Simulation summary

- intermetallic Sc2Cu4Ga3Al [P-4m2], Ge_Al, 1 of 4 replaced: r²SCAN+rVV10 (remark: doubtful: it includes the strain energy of another functional's geometry) substitution energy 0.16 eV
- Au4Ag [C2/m], In substituting for Au, 1 in 24: r²SCAN substitution energy -0.43 eV
- yttrium platinum silicide Y2PtSi3 [P6/mmm], Ti_Y (next to 12 Si), 1 of 8 replaced: PET-MAD-S 1.6 (machine-learned potential) substitution energy 2.03 eV
- PtSi3As2 [P1], Au_Pt (site 2 of 2), 1 of 6 replaced: rev-vdW-DF2 (remark: doubtful: it includes the strain energy of another functional's geometry) substitution energy 2.01 eV
- Sn6GeSi9 [Cm], Pb substituting for Si (site 8 of 9), 1 in 27: LDA (remark: doubtful: it includes the strain energy of another functional's geometry) substitution energy 0.37 eV
- barium palladium boride BaPd4B [Pnma], Ag_Pd (11-fold site), 1 of 16 replaced: r²SCAN+SOC (remark: doubtful: it includes the strain energy of another functional's geometry) substitution energy 0.61 eV
- intermetallic Ag7Al3 [Pm], Cd_Ag (site 3 of 7), 1 of 28 replaced: LDA (remark: doubtful: it includes the strain energy of another functional's geometry) substitution energy -0.05 eV
- CsBC4N4 [C2/c], Ge substituting for B, 1 in 4: LDA (remark: doubtful: it includes the strain energy of another functional's geometry) substitution energy 4.51 eV
- GaS (gallium(II) sulfide) [R-3m], Ru_S, 1 of 14 replaced: r²SCAN+rVV10 substitution energy 4.68 eV
- TiNi7 [Fm-3m], Hf substituting for Ti, 1 in 4: SCAN+rVV10 (remark: doubtful: it includes the strain energy of another functional's geometry) substitution energy 0.07 eV
- niobium telluride Nb3Te4 [P63/m], Au_Nb, 1 of 12 replaced: MACE-MPA-0 (machine-learned potential) substitution energy 1.73 eV
- BeZn3S4 [P-43m], Ga substituting for Zn, 1 in 12: HSE06 (remark: doubtful: it includes the strain energy of another functional's geometry) substitution energy 2.07 eV
- calcium thallium oxide CaTl2O4 [Cmcm], Pb_Tl, 1 of 12 replaced: optB86b-vdW (remark: doubtful: it includes the strain energy of another functional's geometry) substitution energy -0.70 eV
- CaZnIn5 [P4/mmm], Sn substituting for Zn, 1 in 4: WC (remark: doubtful: it includes the strain energy of another functional's geometry) substitution energy 0.24 eV
- CuInS2 (copper indium sulfide) [R3m], P_S (next to 1 Cu and 3 In), 1 of 14 replaced: MACE-MPA-0 (machine-learned potential) substitution energy 0.31 eV
- AuGaS2 [R-3m], As substituting for S, 1 in 14: MACE-MPA-0 (machine-learned potential) substitution energy 1.26 eV
- stannite CZTSe, Sc_Cu, 1 of 10 replaced: SevenNet-0 (machine-learned potential) substitution energy -2.35 eV
- indium aluminum oxide InAlO2 [R-3m], Si_Al, 1 of 7 replaced: SG4 (remark: doubtful) substitution energy 0.97 eV
- BaSr2Mg [C2/m], Ag substituting for Mg, 1 in 8: r²SCAN (remark: doubtful: it includes the strain energy of another functional's geometry) substitution energy -0.22 eV
- Cs4CdZnPb2 [C2/m], Au substituting for Cd, 1 in 4: PET-OMat-S (machine-learned potential) substitution energy -0.26 eV
- chalcopyrite CdGeP2 [I-42d], Se substituting for P, 1 in 16: BEEF-vdW (remark: doubtful: it includes the strain energy of another functional's geometry) substitution energy 0.24 eV
- Ca3Al2P4 [C2/c], Ga substituting for Al, 1 in 8: PBEsol substitution energy 0.55 eV
- FeSi2 (iron disilicide) [P4/mmm], Sb_Si, 1 of 36 replaced: r²SCAN substitution energy 2.47 eV
- intermetallic Mn2FeNi [I-4m2], Co_Mn (site 1 of 2), 1 of 16 replaced: PBEsol (remark: doubtful: it relaxed to a cell whose proportions differ from the given one's by over 8%) substitution energy 0.09 eV